crystal	case	theory	remark	isotropic ¹³C hyperfine coupling a [MHz]	axial ¹³C hyperfine coupling b (A∥ = a + 2b) [MHz]
4H-silicon carbide	Ni atom occupying a Si lattice site, 4H polytype, charge -1, spin 3/2, on the hexagonal site of Si, about C3v symmetry, nucleus: C with 3 Si at 1.84 to 1.85 Å and 1 Ni at 1.99 Å, 1.99 Å from the atom with the most spin	r²SCAN on HSE06 geometries	in a test radical the isotropic part was over 25% off the all-electron value	20.1	5.82